First-principles data

| formula | space group | case | theory | remark | result |
|---|---|---|---|---|---|
| LuAu4 | I4/m | (100) surface, 9.9 Å film | LDA | - | E$_{vac}$ − E$_F$ 5.02 eV |
| Fe2PtNi | I4/mmm | Al substituting for Fe, 1 in 16 | HSE06 | doubtful: the cells may be in different spin or electronic states, so their differences needn't come from the stated change | electronic density of states near the Fermi level (within about 0.4 eV) 0.296 states/eV per atom; degree of spin polarisation around E$_F$ -37.52 %; largest atomic spin magnetic moment 3.398 μB |
| V$_3$CoNi$_2$Si$_3$ | No. 156 | (11$\bar{2}$0) surface plane, 5.6 Å thick | LDA | doubtful: it includes the strain energy of another functional's geometry | surface energy per unit area 1.90 J/m^2 |
| Pb$_3$SnS$_4$ | No. 166 | neutral Sn vacancy (V$_\text{Sn}$), 32-site supercell, all Δμ = 0 relative to the elemental phases | SevenNet-l3i5 (machine-learned potential) | - | defect formation enthalpy ΔH$_f$ 1.04 eV |
| Ag$_3$AuGa$_3$ | No. 38 | - | r²SCAN | - | electronic density of states near the Fermi level (within about 0.4 eV) 0.331 states/eV per atom |
| LuFeNO | P4/mmm | - | GGA-PBEsol | - | longitudinal wave speed c$_L$ in a polycrystal 5.778 km/s; transverse elastic wave velocity in the polycrystal 3.349 km/s; θ$_D$^el 491.2 K |
| TaTiNb5V5 | P2/m | - | PET-OMAD-S (machine-learned potential) | - | θ$_D$^el 219.3 K |
| ordered Sn$_{0.5}$Ge$_{0.5}$Sb$_2$Te$_4$ | No. 6 | - | rVV10 | without LO-TO splitting | top zone-centre optical mode 161 1/cm |
| TiVZn$_4$ | No. 123 | (110) surface plane, 3.8 Å thick | HSE06 | doubtful | electronic density of states near the Fermi level (within about 0.2 eV) 0.395 states/eV per atom |
| Sr$_2$Pt$_3$InGe$_4$ | No. 115 | neutral Sr vacancy (V$_\text{Sr}$), calculated in a cell of 30 atoms | HSE12 | - | electronic density of states near the Fermi level (within about 0.4 eV) 0.335 states/eV per atom |
| CdCo$_2$F$_6$ | No. 162 | - | HISS | - | calculated energy band gap 5.22 eV |
| Ta2WMoO11 | R3m | sheet, 1 layer | HSE06 | - | electron effective mass m* 0.61 m0 |